Within transition-state theory on optB88-vdW//r2SCAN+rVV10, the reaction C5H13O3Si* + H2O → C5H14O3Si + OH* at a full inhibitor layer of trimethoxy(propyl)silane (bound by Si(nPr)(OMe)3 + H* → SiC5H13O2* + CH4O; 1.6 per nm²) on amorphous Ta2O5 with 4.7 OH per nm² (1.27 nm² cell, gas at 10 Pa) (remark: r2SCAN+rVV10 missed its lab check on layers' densities and losses; one patch of a glass that a learned potential made; the slab has a lower form) is found to have an activation energy for reaction out of the adsorbed state from the Arrhenius equation at 250 °C of 1.03 eV, a log10(k/s⁻¹) from the adsorbed state at 250 °C of 1.9, a log10 kr (reverse reaction, kr in s⁻¹) at 250 °C of 5.9, an Arrhenius activation energy of the gaseous product's desorption step, 250 °C of 1.62 eV, a log10[k_des(product) (s⁻¹)] at 250 °C of 4.4 and a log10 of the reactive uptake coefficient at 250 °C of -10.9.
The reaction Hf(NMe2)4 → C8H23HfN4* + H* (by C-H scission; Hf(NMe2)4 = tetrakis(dimethylamido)hafnium) at a full inhibitor layer of iodoethane (bound by EtI → C2H4* + I* + ½ H2; 2.7 per nm²) on clean tungsten (110) surface (1.48 nm² cell, gas at 10 Pa) was studied in transition-state theory on r2SCAN+rVV10 (remark: not checked against measurements; the inhibitors move aside, over an unknown barrier; with estimated vibrations), where its activation energy for reaction out of the adsorbed state from the Arrhenius equation at 250 °C equals 1.12 eV, its log10(A / s⁻¹) for the reaction from the adsorbed state at 250 °C equals 8.5, its log10(k/s⁻¹) from the adsorbed state at 250 °C equals -2.3, its log10 kr (reverse reaction, kr in s⁻¹) at 250 °C equals 6.4 and its log10 of the reactive uptake coefficient at 250 °C equals -14.6.
Within transition-state theory on r2SCAN+rVV10, the reaction RuCp2 → C10H9Ru* + H* (by C-H scission; RuCp2 = bis(cyclopentadienyl)ruthenium) at a full inhibitor layer of acetic acid (bound by AcOH → C2H3O2* + ½ H2; 7.6 per nm²), less one molecule per cell, on clean ruthenium (0001) surface (1.57 nm² cell, gas at 10 Pa) (remark: not checked against measurements; with estimated vibrations) is found to have an activation energy for reaction out of the adsorbed state from the Arrhenius equation at 250 °C of 2.49 eV, a log10(A / s⁻¹) for the reaction from the adsorbed state at 250 °C of 12.1, a log10(k/s⁻¹) from the adsorbed state at 250 °C of -12.0, a log10 kr (reverse reaction, kr in s⁻¹) at 250 °C of 11.2 and a log10 of the reactive uptake coefficient at 250 °C of -24.5.
The reaction [C4H12NSi]* + Mo(cht)(CO)3 → [C4H12NSi]Mo(cht)(CO)2* + CO (Mo(cht)(CO)3 = tricarbonyl(cycloheptatriene)molybdenum) at a full inhibitor layer of bis(dimethylamino)dimethylsilane (bound by SiMe2(NMe2)2 + H* → SiC4H12N* + C2H7N; 2.1 per nm²) on amorphous SiO2 film surface with an areal OH density of 4.1/nm² (1.45 nm² cell, gas at 10 Pa) was studied in transition-state theory on rev-vdW-DF2//r2SCAN+rVV10 (remark: not checked against measurements; from a constrained structure, not a true saddle; one patch of a glass that a learned potential made; the reference layer relaxed to a lower form; the slab has a lower form; with estimated vibrations), where its activation energy for reaction out of the adsorbed state from the Arrhenius equation at 250 °C equals 1.54 eV, its log10(k/s⁻¹) from the adsorbed state at 250 °C equals -2.3, its log10 kr (reverse reaction, kr in s⁻¹) at 250 °C equals 10.1 and its log10 of the reactive uptake coefficient at 250 °C equals -13.8.
The reaction O-H* + Hf(NMe2)4 → O-Hf(NMe2)3* + HNMe2 (Hf(NMe2)4 = tetrakis(dimethylamido)hafnium) at a full inhibitor layer of (dimethylamino)trimethylsilane (bound by SiMe3(NMe2) + H* → SiC3H9* + C2H7N; 2.5 per nm²), less one molecule per cell, on amorphous HfO2 film surface with an areal OH density of 6.7/nm² (1.19 nm² cell, gas at 10 Pa) was studied in transition-state theory on rev-vdW-DF2//r2SCAN+rVV10 (remark: not checked against measurements; from a constrained structure, not a true saddle; one patch of a glass that a learned potential made; with estimated vibrations), where its activation energy for reaction out of the adsorbed state from the Arrhenius equation at 250 °C equals 0.28 eV, its log10(k/s⁻¹) from the adsorbed state at 250 °C equals 7.2, its log10 kr (reverse reaction, kr in s⁻¹) at 250 °C equals 12.7 and its log10 of the reactive uptake coefficient at 250 °C equals -4.3.
Within transition-state theory on ωB97M-V//r2SCAN+rVV10, the reaction N-H* + Ru(tmm)(CO)3 → N-Ru(CO)3(tmm·H)* (Ru(tmm)(CO)3 = tricarbonyl(trimethylenemethane)ruthenium) on a-Si3N4 with 4.3 F/nm² and 4.3 NH/nm² (1.16 nm² cell, gas at 10 Pa) (remark: r2SCAN+rVV10 missed its lab check on sticking probabilities; its edge-sharing tetrahedra may be unusually reactive; one patch of a glass that a learned potential made; the saddle may be that of another motion; the slab has a lower form) is found to have an activation energy for reaction out of the adsorbed state from the Arrhenius equation at 250 °C of 1.64 eV, a log10(k/s⁻¹) from the adsorbed state at 250 °C of -3.4, a log10 kr (reverse reaction, kr in s⁻¹) at 250 °C of -0.5 and a log10 of the one-way (forward) rate per site in s⁻¹ at 250 °C, with no reverse reaction of -10.3.
Within transition-state theory on rev-vdW-DF2//r2SCAN+rVV10, the reaction O-H* + Ru(tmm)(CO)3 → O-Ru(CO)3(tmm·H)* (Ru(tmm)(CO)3 = tricarbonyl(trimethylenemethane)ruthenium) at a full inhibitor layer of (dimethylamino)trimethylsilane (bound by SiMe3(NMe2) + H* → SiC3H9* + C2H7N; 2.7 per nm²) on amorphous WO3 with 4.1 OH per nm² (a model of tungsten's native oxide) (1.46 nm² cell, gas at 10 Pa) (remark: not checked against measurements; a higher saddle may lie on the way; one patch of a glass that a learned potential made; with estimated vibrations) is found to have an activation energy for reaction out of the adsorbed state from the Arrhenius equation at 250 °C of 3.04 eV, a log10(k/s⁻¹) from the adsorbed state at 250 °C of -16.3, a log10 kr (reverse reaction, kr in s⁻¹) at 250 °C of 12.3 and a log10 of the one-way (forward) rate per site in s⁻¹ at 250 °C, with no reverse reaction of -26.7.
The reaction MoOF4 → MoOF3* + F* at a full inhibitor layer of butanethiol (bound by BuSH → C4H9S* + ½ H2; 5.6 per nm²) on clean TiN (100) facet (1.78 nm² cell, gas at 10 Pa) was studied in transition-state theory on optB88-vdW//r2SCAN+rVV10 (remark: not checked against measurements; from a constrained structure, not a true saddle; its electronic state is in doubt; other bonds change too; the adsorbed precursor is ionized, so this holds only at about one per cell; the inhibitors move aside, over an unknown barrier; the reference layer relaxed to a lower form; the top may be a constrained point on the way into the layer; with estimated vibrations), where its activation energy for reaction out of the adsorbed state from the Arrhenius equation at 400 °C equals 1.39 eV and its log10(k/s⁻¹) from the adsorbed state at 400 °C equals 1.8.
Within transition-state theory on rev-vdW-DF2//r2SCAN+rVV10, the reaction O-H* + MoOCl4 → O-MoOCl3* + HCl at a full inhibitor layer of (dimethylamino)trimethylsilane (bound by SiMe3(NMe2) + H* → SiC3H9* + C2H7N; 2.7 per nm²) on amorphous Al2O3 film surface with an areal OH density of 7.2/nm² (1.11 nm² cell, gas at 10 Pa) (remark: not checked against measurements; one patch of a glass that a learned potential made; the slab has a lower form; with estimated vibrations) is found to have an activation energy for reaction out of the adsorbed state from the Arrhenius equation at 400 °C of 1.31 eV, a log10(k/s⁻¹) from the adsorbed state at 400 °C of 2.6, a log10 kr (reverse reaction, kr in s⁻¹) at 400 °C of 10.9 and a log10 of the reactive uptake coefficient at 400 °C of -10.5.
Within transition-state theory on rev-vdW-DF2//r2SCAN+rVV10, the reaction [C2H4O]H* + MoO2Cl2 → [C2H4O]MoO2Cl* + HCl at a full inhibitor layer of ethanol (bound by EtOH → C2H5O* + ½ H2; 4.2 per nm²), less one molecule per cell, on clean platinum (111) surface (1.67 nm² cell, gas at 10 Pa) (remark: not checked against measurements; a higher saddle may lie on the way; a lower path may exist; an unconfirmed saddle; with estimated vibrations) is found to have an activation energy for reaction out of the adsorbed state from the Arrhenius equation at 400 °C of 1.00 eV, a log10(k/s⁻¹) from the adsorbed state at 400 °C of 5.7, a log10 kr (reverse reaction, kr in s⁻¹) at 400 °C of 10.0 and a log10 of the reactive uptake coefficient at 400 °C of -6.5.
The reaction Ru(tmm)(CO)3 → Ru(tmm)(CO)2* + CO (Ru(tmm)(CO)3 = tricarbonyl(trimethylenemethane)ruthenium) at a full inhibitor layer of bis(dimethylamino)dimethylsilane (bound by SiMe2(NMe2)2 + H* → SiC4H12N* + C2H7N; 2.3 per nm²), less one molecule per cell, on hydroxylated ZrO2(-111) in the monoclinic phase, with 4.5 bridging OH/nm² (1.33 nm² cell, gas at 10 Pa) was studied in transition-state theory on optB88-vdW//r2SCAN+rVV10 (remark: not checked against measurements; an unconfirmed saddle; with estimated vibrations), where its activation energy for reaction out of the adsorbed state from the Arrhenius equation at 250 °C equals 1.52 eV, its log10(k/s⁻¹) from the adsorbed state at 250 °C equals -1.5, its log10 kr (reverse reaction, kr in s⁻¹) at 250 °C equals 9.3 and its log10 of the reactive uptake coefficient at 250 °C equals -8.3.
The reaction Ru(EtCp)2 → C14H17Ru* + H* (by C-H scission; Ru(EtCp)2 = bis(ethylcyclopentadienyl)ruthenium) at a full inhibitor layer of diethyl sulfide (bound by Et2S → C4H9S* + ½ H2; 2.7 per nm²), less one molecule per cell, on clean copper (111) surface (1.48 nm² cell, gas at 10 Pa) was studied in transition-state theory on r2SCAN+rVV10 (remark: not checked against measurements; the inhibitors move aside, over an unknown barrier; with estimated vibrations), where its activation energy for reaction out of the adsorbed state from the Arrhenius equation at 250 °C equals 1.11 eV, its log10(A / s⁻¹) for the reaction from the adsorbed state at 250 °C equals 13.9, its log10(k/s⁻¹) from the adsorbed state at 250 °C equals 3.1, its log10 kr (reverse reaction, kr in s⁻¹) at 250 °C equals 4.8 and its log10 of the reactive uptake coefficient at 250 °C equals -6.0.
The reaction Hf(NMe2)4 → C8H23HfN4* + H* (by C-H scission; Hf(NMe2)4 = tetrakis(dimethylamido)hafnium) at a full inhibitor layer of 3-hexyne (bound by hexyne → C6H9* + ½ H2; 3.3 per nm²), less one molecule per cell, on clean molybdenum (110) surface (1.54 nm² cell, gas at 10 Pa) was studied in transition-state theory on optB88-vdW//r2SCAN+rVV10 (remark: not checked against measurements; with estimated vibrations), where its activation energy for reaction out of the adsorbed state from the Arrhenius equation at 250 °C equals 0.62 eV, its log10(k/s⁻¹) from the adsorbed state at 250 °C equals 3.2, its log10 kr (reverse reaction, kr in s⁻¹) at 250 °C equals 4.2 and its log10 of the reactive uptake coefficient at 250 °C equals -7.1.